First-principles data

DFT-r2SCAN gives Rh2IrSb (space group I4/mmm) (remark: without LO-TO splitting) an ω_max(Γ) of 199 cm⁻¹. DFT-PBEsol predicts that Sn4SSe2Te (space group P4mm) (remark: without LO-TO splitting) has an ω_max(Γ) of 197 cm⁻¹. DFT-PBEsol gives AuInS2 (space group R-3m) (remark: without LO-TO splitting) an ω_max(Γ) of 421 cm⁻¹. DFT-PBEsol predicts that SrCaRhGa (space group R3m) (remark: without LO-TO splitting) has an ω_max(Γ) of 234 cm⁻¹. DFT-PBEsol gives InGa2P2As (space group I-4m2) (remark: without LO-TO splitting) an ω_max(Γ) of 348 cm⁻¹. r²SCAN+D3(BJ) gives SeTe2 (space group P1) (+1% (001) biaxial strain, out-of-plane dimension fixed) (remark: without LO-TO splitting) an ω_max(Γ) of 176 cm⁻¹. DFT-HSE06 predicts that arsenopyrite-type FeAsTe (remark: without LO-TO splitting) has an ω_max(Γ) of 348 cm⁻¹. DFT-r2SCAN gives V3Mo3Pd2 (space group R32) (remark: without LO-TO splitting) an ω_max(Γ) of 263 cm⁻¹. DFT-HSE06 predicts that CdZn3Se3Te (space group Pmm2) (+2.4% uniaxial strain along [010]) (remark: without LO-TO splitting) has an ω_max(Γ) of 217 cm⁻¹. rVV10 predicts that 1T-TiS2 (space group P-3m1) ([1-100], [11-20] shear strain component = +3.6%) (remark: without LO-TO splitting) has an ω_max(Γ) of 349 cm⁻¹. DFT-r2SCAN predicts that TaNbAs4 (space group Cm) (uniaxially strained by +3% along [001], zero transverse strain) (remark: without LO-TO splitting) has an ω_max(Γ) of 268 cm⁻¹. DFT (LDA) predicts that ScRuNiAl (space group F-43m) (remark: without LO-TO splitting) has an ω_max(Γ) of 315 cm⁻¹. DFT-HSE06 predicts that Bi4Al3GaO12 (space group P-1) (in the Y4Al3GaO12 lattice) (remark: without LO-TO splitting) has an ω_max(Γ) of 782 cm⁻¹. DFT-PBEsol predicts that VRe (space group Pm-3m) (remark: without LO-TO splitting) has an ω_max(Γ) of 225 cm⁻¹. MACE-MPA-0 (machine-learned potential) gives FeS (space group P63/mmc) (remark: without LO-TO splitting) an ω_max(Γ) of 273 cm⁻¹. DFT-PBEsol predicts that Ge3Al5 (space group Cmmm) (remark: without LO-TO splitting) has an ω_max(Γ) of 278 cm⁻¹. DFT-r2SCAN gives In2GaAlO6 (space group P-6m2) (under 5 GPa pressure) (remark: without LO-TO splitting) an ω_max(Γ) of 771 cm⁻¹. DFT-PBEsol predicts that Ag2Se (space group Cmcm) (remark: without LO-TO splitting) has an ω_max(Γ) of 153 cm⁻¹. r²SCAN+D3(BJ) predicts that Zn4O3S (space group I-42m) (remark: without LO-TO splitting) has an ω_max(Γ) of 509 cm⁻¹. DFT-HSE06 predicts that RhZnSn (space group F-43m) (remark: without LO-TO splitting) has an ω_max(Γ) of 189 cm⁻¹. DFT-r2SCAN predicts that Ag2ZnGeS3Te (space group Cm) (remark: without LO-TO splitting) has an ω_max(Γ) of 364 cm⁻¹. PET-MAD-S 1.6 (machine-learned potential) gives NaClF6 (space group R-3) (remark: without LO-TO splitting) an ω_max(Γ) of 573 cm⁻¹. PET-MAD-S 1.6 (machine-learned potential) predicts that Cd4SnSe5 (space group I4/mmm) (uniaxial strain ε = -1% along [110]) (remark: without LO-TO splitting) has an ω_max(Γ) of 163 cm⁻¹. DFT-PBEsol gives Sr3Al2O6 (space group I4/mmm) (+0.8% biaxial strain in the (001) plane) (remark: without LO-TO splitting) an ω_max(Γ) of 726 cm⁻¹. DFT-r2SCAN predicts that A15 V3Ga ([110], [001] shear strain component = +5.4%) (remark: without LO-TO splitting) has an ω_max(Γ) of 267 cm⁻¹. DFT-PBEsol gives Ti2NbSn (space group Cmcm) (remark: without LO-TO splitting) an ω_max(Γ) of 286 cm⁻¹. PET-OMat-S (machine-learned potential) predicts that Mo4RhPt3 (space group Amm2) (remark: without LO-TO splitting) has an ω_max(Γ) of 236 cm⁻¹. GFN1-xTB (tight binding) predicts that Al4P2AsSb (space group R3m) (remark: without LO-TO splitting) has an ω_max(Γ) of 416 cm⁻¹. rVV10 predicts that Zr2SnPtSe8 (space group P3m1) ((0001) plane strained biaxially by +1%) (remark: without LO-TO splitting) has an ω_max(Γ) of 236 cm⁻¹. PET-OMat-S (machine-learned potential) predicts that In2S (space group C2/m) (remark: without LO-TO splitting) has an ω_max(Γ) of 197 cm⁻¹. DFT-HSE06 predicts that ScPd2Au (space group P4/mmm) (remark: without LO-TO splitting) has an ω_max(Γ) of 202 cm⁻¹. DFT-PBEsol gives Pb3SiGe4 (space group R3m) (in the Sn3SiGe4 lattice) (remark: without LO-TO splitting) an ω_max(Γ) of 354 cm⁻¹.